DFT results

[DFT (PBE)] Sn3GeO8 (Pmmm, #47), [001]–[010] shear strain: +2.25%: nearest-neighbor distance averaged over all atoms = 2.023 angstrom, shortest Sn–X distance (X in the first shell) = 2.046 angstrom, maximum distance from Sn to its first-shell neighbors = 2.151 angstrom